Formula	Space group	System	Method	Result
double perovskite Ba2NiMoO6	-	(100) surface, outermost layer O, subsurface 2 Ba, from the bulk band edges	r²SCAN+U	electron affinity χ 1.41 eV
Y11Sn10	#139	pair of Sn_Y and Y_Sn antisite defects, charge: 0	r2SCAN	energy cost of swapping two nearby atoms 1.00 eV